| crystal | case | method | mean bond length from Ag to ammonia [Å] | number of hydrogen bonds donated to the outer waters | number of hydrogen bonds accepted from the outer waters |
|---|---|---|---|---|---|
| aqueous [Ag(NH3)3]⁺ | T-shaped, singlet | B3LYP-D4/C-PCM with 12 explicit outer waters | 2.303 | 4 | 0.00 |